{"formula": "SiGe(110) contacted by Sr5Ge3", "xc": "r²SCAN with HSE06 band edges", "E_c − E_F at the interface [eV]": 0.645, "E_F − E_v at the interface [eV]": 0.389}
{"formula": "Nb(110) on BaO(001) (rock salt structure)", "xc": "r²SCAN+rVV10 with HSE06 band edges", "E_c − E_F at the interface [eV]": -0.285}
{"formula": "monolayer phosphorene contacted by TaC(100)", "xc": "r²SCAN+rVV10 with HSE06 band edges", "remark": "this method failed a lab check: a barrier's change between two contacts, against spectra", "E_c − E_F at the interface [eV]": 0.140, "E_F − E_v at the interface [eV]": 1.38}
{"formula": "Fm-3m Au(111) on Pnma YF3(010)", "xc": "r²SCAN+rVV10 with HSE06 band edges", "remark": "this method failed a lab check: a barrier's change between two metals on one substrate", "E_c − E_F at the interface [eV]": 4.34, "E_F − E_v at the interface [eV]": 5.98}
{"formula": "Fm-3m Ir(111) on P-3m1 MgO2H2(0001)", "xc": "r²SCAN+rVV10 with HSE06 band edges", "remark": "this method failed a lab check: a barrier's change between two metals on one substrate", "E_c − E_F at the interface [eV]": 5.44, "E_F − E_v at the interface [eV]": 1.10}
{"formula": "Ti5Si3(0001) [P6_3/mcm] contact to HfO2(101) [P4_2/nmc]", "xc": "r²SCAN+rVV10 with HSE06 band edges", "remark": "this method failed a lab check: a barrier's change between two metals on one substrate", "E_c − E_F at the interface [eV]": 1.42, "E_F − E_v at the interface [eV]": 4.88}
{"formula": "Er on CdS(000-1)", "xc": "r²SCAN with HSE06 band edges", "remark": "this method failed a lab check: a barrier's change between two contacts on one III–V crystal; this method failed a lab check: a barrier's change between two nitrides or other such compounds on Si or Ge; 4f levels left out", "E_c − E_F at the interface [eV]": 0.489, "E_F − E_v at the interface [eV]": 1.67}
{"formula": "TiW(110) [Fd-3m] [bcc (110)] contact to MgF2(110) [P4_2/mnm]", "xc": "r²SCAN+rVV10 with HSE06 band edges", "remark": "this method failed a lab check: a barrier's change between two metals on one substrate", "E_c − E_F at the interface [eV]": 2.50, "E_F − E_v at the interface [eV]": 7.13}